With GGA-PBE, we obtain for Ti3VO8 (space group C222) a maximum local spin moment of 0.839 μ_B. With GGA-PBEsol, we obtain for W4VN5 (space group I4/m) (at 3 GPa) a lattice parameter a of 6.828 Å, a lattice constant c of 4.218 Å, a ρ of 14.46 g/cm3, a mean nearest-neighbour distance of 2.095 Å, a minimum first-shell distance around W of 2.130 Å and a maximum first-shell bond length around tungsten of 2.304 Å. Calculations on VMnNi6 (space group Pmm2) ([010]–[100] shear strain: +4.5%) with PW91 yield a magnetic moment of 0.46 Bohr magnetons per atom. Calculations on Si2N2O (space group Cmc21) with GLLB-SC yield a calculated bandgap energy of 8.18 eV. Calculations on wolframite-type NiWO4 (uniaxial strain ∥ [001]: -1.2%) with r²SCAN yield an electron band mass of 1.07 mₑ. Calculations on MgInGa (space group I-4m2) with GGA-PBEsol yield a ΔHf of 0.11 eV atom⁻¹. With GGA-PBEsol, we obtain for DyPtBi (space group F-43m) (+1.2% biaxial strain in the (001) plane) a mean atomic volume of 25.0 Å³ per atom. Calculations on Ge6S3Se2Te (space group P2/m) with GGA-PBEsol yield a mean atomic volume of 21.1 Å³ per atom.